According to PET-MAD (a learned potential), a Σ5(310) grain boundary in Cu with S in hole 1 and its roomy atom taken out has a segregation energy per defect of -0.616 eV, a boundary energy of 0.91 J/m² and an excess volume of 1.37 Å.

According to r2SCAN meta-GGA, the (0001) twist boundary (Σ7 CSL) of Ru with S solute occupying the large-volume host site has a segregation energy per defect of -1.65 eV, a boundary energy of 0.586 J/m², an excess volume of 0.402 Å and a specific resistance of 0.6058 fΩ m².